formula & system & functional & remark & result \\
\hline
an O vacancy near the interface of amorphous Al2O3 on amorphous InGaZnO4 & 1.5 Å into the amorphous InGaZnO4 from interface 1 & TASK & one site in one model; the glass itself may hold the carrier; a nearby site is lower; a lower state of another sort isn't counted; the carrier is trapped on other atoms nearby; a lower structure may be missing; the same calculation in HSE06 missed its lab check & defect level (+2/0) above EV of a-InGaZnO4 1.93 eV \\
O vacancy with added S near the amorphous SiO2/amorphous InGaZnO4 interface (model 2) & 0.5 Å deep in a-InGaZnO4, measured from interface 2 & hybrid DFT (HSE06) & one site in one model; the glass itself may hold the carrier; this method missed its lab check & defect level (+1/0) above EV of a-InGaZnO4 0.66 eV \\